Calculated properties

Mo(CH3C(CH2)(CH3)N)((CH3)3CN) dissociation to Mo((CH3)3CN) + CH3C(CH2)(CH3)N (all species adsorbed on Mo(110)) by RPBE//rev-vdW-DF2 (remark: this method puts whole depositions too far uphill; a ligand is bound by another atom than usual; a bond is so stretched that an adsorbate may be little more than its pieces) -> reaction energy (each species adsorbed separately) -0.11 eV
clean Ru(0001) surface, reaction [C5H7O2]* + Ru(tmm)(CO)3 → [C5H7O2]Ru(tmm)(CO)2* + CO (Ru(tmm)(CO)3 = tricarbonyl(trimethylenemethane)ruthenium) at a full inhibitor layer of acetylacetone (enol) (bound by Hacac → C5H7O2* + ½ H2; 2.5 per nm²), less one molecule per cell,, lateral cell area: 1.57 nm² by rev-vdW-DF2//r²SCAN+rVV10 (remark: not checked against measurements; other bonds change too) -> reaction energy (from the separated reactants to the adsorbed products) -0.42 eV, reaction energy (from the separated reactants to the separated products) 0.10 eV
amorphous SiO2 with 4.1 OH/nm², reaction O-H* + Ru(dmpd)2 → O-Ru(dmpd)* + Hdmpd (Ru(dmpd)2 = bis(2,4-dimethylpentadienyl)ruthenium) at a full inhibitor layer of acetic acid (bound by AcOH + OH* → C2H3O2* + H2O; 3.4 per nm²), less one molecule per cell,, lateral cell area: 1.45 nm² by optB88-vdW//r²SCAN+rVV10 (remark: not checked against measurements; a spectator ligand has slipped on or left its metal; one patch of a glass that a learned potential made; the slab has a lower form) -> reaction energy (from the separated reactants to the adsorbed products) -0.02 eV